Simulation summary

Q: What does r2SCAN give for K2Zr(NH2)6 [R-3c]?
A: The mean atomic volume is 9.5 Å^3/atom.

Task: estimate the r2SCAN result for Y2CuS [Cmcm].
Answer: mean atomic volume 21.6 Å^3/atom

Task: estimate the r2SCAN result for PrScS3 [Pnma].
Answer: mean atomic volume 22.6 Å^3/atom

Q: What does r2SCAN give for Mg4PdSn [C2/c]?
A: The mean atomic volume is 21.8 Å^3/atom.

Task: estimate the r2SCAN result for SrAg2TiS4 [I222].
Answer: mean atomic volume 22.9 Å^3/atom

Q: What does r2SCAN+rVV10 give for EuSn2I6 [R-3m]?
A: The mean atomic volume is 41.6 Å^3/atom.

Q: What does r2SCAN give for Ti5Si3N [P63/mcm]?
A: The mean atomic volume is 13.6 Å^3/atom.

Q: What does r2SCAN give for Y2ScHfN4 [P2/m]?
A: The mean atomic volume is 12.9 Å^3/atom.

Task: estimate the r2SCAN+rVV10 result for BaSrMgCl6 [P-31c].
Answer: mean atomic volume 30.2 Å^3/atom

Q: What does r2SCAN give for Mg2IrIn [P4/mmm]?
A: The mean atomic volume is 18.3 Å^3/atom.

Q: What does r2SCAN give for YFeNi2 [P63/mmc]?
A: The mean atomic volume is 16.2 Å^3/atom.

Task: estimate the r2SCAN result for La2Rh2In3 [C2/m].
Answer: mean atomic volume 23.4 Å^3/atom